Computed values

- Co diffusion along the (11-23)[1-100] symmetric tilt grain boundary in hcp Ru: r²SCAN (remark: this method missed its lab check) migration energy of the Co–vacancy pair on Ru sites along [1-100] 1.20 eV, migration energy of the Co–vacancy pair on Ru sites along [11-2-2] 1.20 eV, cobalt interstitial or interstitialcy migration barrier in the [1-100] direction 0.59 eV